Computed values

Cd3GeO5 (R-3, No. 148)
functional: the learned potential PET-MAD, at its own relaxed structure and not DFT's
V0 (MLIP-relaxed structure): 16.81 Å3/atom
E_f (MLIP energies, MLIP-relaxed geometries): -1.330 eV/atom
MLIP energy above competing phases (MLIP-relaxed structures): 176 meV atom⁻¹

Cs2PtP6 (P-31m, No. 162)
functional: DFT (r2SCAN)
V/N: 29.0 Å3/atom

RbKSrWO5 (P4/nmm, No. 129)
functional: DFT (r2SCAN)
magnetic moment per atom: 0.00 μB per atom

RbMnScSe3 (Cmcm, No. 63)
functional: r²SCAN+rVV10
V/N: 26.4 Å3/atom

NaMn2AsTe (P4mm)
functional: r²SCAN+rVV10
magnetic moment per atom: 0.00 μB per atom

Y3BiO4Br4 (P4mm, No. 99)
functional: r²SCAN+rVV10
modulus of rigidity: 29 GPa
Young's modulus: 71 GPa

LaReSi (P4/nmm)
functional: DFT-PBE
V/N: 21.6 Å3/atom

perovskite CaCrO3, double counting: following, kelvin: 600
functional: PBEsol+DMFT at 600 K, paramagnetic
paramagnetic bandgap Eg calculated with DMFT: 0.0 eV
m*/m_DFT from DMFT: 3.4
Sommerfeld coefficient γ per formula unit from DMFT: 35.9 mJ/(mol K²)
largest long-time local moment (z component, paramagnetic DMFT): 1.8 μ_B
largest instantaneous local magnetic moment along one axis from DMFT: 2.30 μ_B

GdCuGe (P-6m2, No. 187)
functional: DFT (r2SCAN)
maximum local moment m_max: 7.15 μ_B
saturation magnetization: 1.44 T
absolute spin polarisation at the Fermi level: 11 %
energy by which FM order is favored over the best competing order: 31 meV per magnetic atom

K2B11C (P4mm, No. 99)
functional: DFT (r2SCAN)
magnetic moment per atom: 0.00 μB per atom

K2Tl2V2O7 (C2/m, No. 12)
functional: r²SCAN+U
magnetic moment per atom: 0.00 μB per atom

Rb3CrS4 (P-42_1c, No. 114)
functional: DFT (r2SCAN)
magnetic moment per atom: 0.00 μB per atom